First-principles data

We ran LDA on TaNiAs [No. 62] and found that its modulus of elasticity in shear is 81 GPa and its Young's modulus of elasticity is 219 GPa.